{"compound": "rock-salt europium monoxide", "system": "neutral V_O center, cell size N_atoms = 32", "method": "DFT-PBEsol", "mean outward shift of the defect site's first shell of neighbours [Å]": 0.069, "largest shift of a host atom [Å]": 0.069}
{"compound": "TiFe₂PbO₆", "space_group": "R3", "system": "neutral V_Fe center (site 1 of 2), cell size N_atoms = 40", "method": "DFT-PBEsol", "mean outward shift of the defect site's first shell of neighbours [Å]": 0.259, "largest shift of a host atom [Å]": 0.481}
{"compound": "ordered Sn₀.₂Si₀.₈C", "space_group": "R3m", "system": "neutral V_C center (site 2 of 5), cell size N_atoms = 30", "method": "DFT-PBE", "mean outward shift of the defect site's first shell of neighbours [Å]": -0.014, "largest shift of a host atom [Å]": 0.174}
{"compound": "CuAu-ordered Ga₀.₅Al₀.₅N", "system": "neutral V_Ga center, cell size N_atoms = 32", "method": "DFT-PBEsol", "mean outward shift of the defect site's first shell of neighbours [Å]": 0.171, "largest shift of a host atom [Å]": 0.171}
{"compound": "CuPt-ordered GaP₀.₅As₀.₅", "system": "neutral V_Ga center (next to 1 As and 3 P), cell size N_atoms = 28", "method": "DFT-PBEsol", "mean outward shift of the defect site's first shell of neighbours [Å]": -0.202, "largest shift of a host atom [Å]": 0.353}
{"compound": "WMoGeSi3", "space_group": "P4mm", "system": "neutral Si vacancy (next to 1 Ge, 4 Mo, 4 Si and 1 W), 24-atom cell", "method": "DFT-PBEsol", "mean outward shift of the defect site's first shell of neighbours [Å]": -0.027, "largest shift of a host atom [Å]": 0.170}
{"compound": "CuAu-type PtNi", "system": "neutral V_Ni center, cell size N_atoms = 32", "method": "DFT-PBEsol", "mean outward shift of the defect site's first shell of neighbours [Å]": -0.023, "largest shift of a host atom [Å]": 0.037}
{"compound": "Ti₂ZrHfN₄", "space_group": "I4̄m2", "system": "neutral V_Ti center (site 2 of 2), cell size N_atoms = 32", "method": "DFT-r2SCAN", "mean outward shift of the defect site's first shell of neighbours [Å]": 0.102, "largest shift of a host atom [Å]": 0.104}
{"compound": "GaAlO₃", "space_group": "R3c", "system": "neutral V_Ga center, cell size N_atoms = 40", "method": "DFT-PBE", "mean outward shift of the defect site's first shell of neighbours [Å]": 0.157, "largest shift of a host atom [Å]": 0.229}
{"compound": "bcc iron", "system": "neutral V_Fe center, cell size N_atoms = 32", "method": "DFT-r2SCAN", "mean outward shift of the defect site's first shell of neighbours [Å]": -0.141, "largest shift of a host atom [Å]": 0.141}
{"compound": "CuW₂Ti₂", "space_group": "Cm", "system": "neutral V_Cu center, cell size N_atoms = 25", "method": "DFT-PBEsol", "mean outward shift of the defect site's first shell of neighbours [Å]": -0.016, "largest shift of a host atom [Å]": 0.090}
{"compound": "MoWP₃As", "space_group": "Cm", "system": "neutral V_Mo center, cell size N_atoms = 36", "method": "DFT-PBEsol", "mean outward shift of the defect site's first shell of neighbours [Å]": -0.053, "largest shift of a host atom [Å]": 0.178}